Within DFT (LDA), hexagonal TiPtAl intermetallic [P6<sub>3</sub>/mmc] (remark: doubtful: it includes the strain energy of another functional's geometry) is found to have a formation energy of -0.92 eV/atom. tetragonal ZrO<sub>2</sub> (+2% biaxial strain in (100), no Poisson relaxation) was studied in DFT (r2SCAN), where its energy relative to the unstrained cell equals 9.856 meV/atom and its mean in-plane stress, positive in tension equals 6.981 GPa. Within DFT (r2SCAN), tetragonal Au<sub>2</sub>CuSn intermetallic [P4/mmm] is found to have a density of 13.71 g/cm³, a mean distance to the nearest neighbour of 2.900 Å, a lattice constant a of 4.150 Å, a lattice constant c of 4.051 Å and a mean distance from the Au site to its 12 nearest neighbours of 2.911 Å. Within hybrid DFT (HSE06), monoclinic Sn<sub>2</sub>CdIBr<sub>5</sub> [Cm] (remark: doubtful: it includes the strain energy of another functional's geometry) is found to have a formation energy of -0.85 eV/atom. Within SevenNet-l3i5 (machine-learned potential), Na5H4F [C2/m] is found to have a volume of 14.1 Å³/atom. AlBN2 [P-4m2] (at 2.5 GPa) was studied in LAK, where its calculated smallest direct gap equals 4.054 eV. cubic CaMnCr<sub>4</sub>Se<sub>8</sub> (calcium manganese chromium selenide) [F-43m] (-1% strain applied along the [111] axis) was studied in DFT-PBEsol, where its largest spin moment on one atom equals 4.189 μB, its energy relative to the unstrained cell equals 0.364 meV/atom and its uniaxial stress, positive in tension equals -0.519 GPa. trigonal ordered Sn<sub>0.75</sub>Ge<sub>0.25</sub>S<sub>0.5</sub>Se<sub>1.5</sub> [P3m1] was studied in rVV10 (remark: without LO-TO splitting), where its highest zone-center phonon frequency equals 296 cm-1. tetragonal PdZr<sub>2</sub> intermetallic [I4/mcm] was studied in PET-MAD-S 1.6 (machine-learned potential), where its shear modulus (Hill average) equals 24.30 GPa, its Young's modulus (Hill average) equals 68.11 GPa, its elastic constant C11 equals 145.7 GPa, its elastic constant C12 equals 109.4 GPa, its elastic constant C13 equals 83.32 GPa and its elastic constant C33 equals 195.1 GPa. rhombohedral RuAgBi<sub>2</sub>O<sub>6</sub> (ruthenium silver bismuth oxide) [R3] was studied in HSEsol (remark: doubtful), where its volume equals 13.6 Å³/atom. Within PBEsol+SOC, rhombohedral CrSbF<sub>6</sub> [R-3] ([1-100], [0001] shear strain component = +4.5%) is found to have a net magnetic moment of 0.37 μB/atom. hexagonal Ni<sub>4</sub>SiAs<sub>3</sub> [P-6m2] was studied in PET-OMat-S (machine-learned potential), where its elastic constant C44 equals 68.07 GPa, its Poisson's ratio (Hill average) equals 0.359, its longitudinal speed of sound in a polycrystal equals 5.258 km/s, its transverse speed of sound in a polycrystal equals 2.465 km/s and its elastic Debye temperature equals 343.1 K.